DFT results

* monoclinic magnesium zinc beryllium telluride (MgZnBeTe₃) (space group Cc), (100) surface plane: r²SCAN+rVV10 surface energy γ 0.4 J/m²